Simulation summary

ZrTi3O8 [P2/c]; r²SCAN; calculated band gap: 3.40 eV
Ge2 La1 Ru2 [I4/mmm, No. 139]; r²SCAN; density: 8.58 g/cm³; energy above competing phases: -129 meV/atom; cohesive energy: 5.59 eV/atom; states at Fermi level: 0.38 per eV per atom
ordered PbZr$_{0.75}$Ti$_{0.25}$O$_3$ [Pm, No. 6], (100)-oriented surface; r²SCAN (remark: may be polar); surface energy: 1.06 J/m2
ordered Ta$_{1.5}$Nb$_{0.5}$Si [Fmm2, No. 42], (001)-oriented surface; r²SCAN; surface energy: 2.96 J/m2